Task: estimate the r²SCAN result for orthorhombic LiSc6Ir5 (space group Immm, orthorhombic).
Answer: crystallographic density D_x 10.21 g/cm³, energy above the lowest-energy combination of other phases 13 meV atom⁻¹, cohesive energy per atom 6.10 eV/atom and DOS(E_F) 0.37 per eV per atom

Task: estimate the r²SCAN+rVV10 result for HfGe2 (space group Cmcm).
Answer: shear modulus of elasticity 78 GPa and E 194 GPa

Task: estimate the r²SCAN result for monoclinic Dy2Sc3S6 (space group C2/m, monoclinic).
Answer: shear modulus of elasticity 55 GPa and E 135 GPa

Task: estimate the r²SCAN result for the (01-11) surface plane of trigonal Ba3SrNb2O9 (space group P-3m1, trigonal) (remark: perhaps lowered by a distortion).
Answer: surface energy per unit area 0.80 J/m2